Calculated properties

formula; case; functional; remark; rising-edge energy at 0.25 Mb in the O K-edge absorption spectrum [eV]; centroid energy of the O K-edge absorption spectrum between 528 and 548 eV [eV]; O K-edge XAS peak position (1st of 5 peaks) [eV]; position of the 2nd of 5 oxygen K-edge absorption peaks [eV]; energy of the 3rd of 5 absorption maxima at the oxygen K edge [eV]; energy position of peak 4 of 5 in the O K-edge X-ray absorption near-edge structure [eV]
amorphous InGaZnO4; O atom (neighbours Zn at 1.97 Å (which has 4 O), Ga at 2.01 Å (6 O), In at 2.11 Å (5 O), In at 2.54 Å (5 O)), defect-free, quenched sample 5, 1 eV broadening, energy scale calibrated to ZnO's measured peak; r2SCAN with a full core hole; "such values missed their lab check; a learned potential made the glass"; 531.72; 538.41; 533.0; 534.9; 538.5; 543.6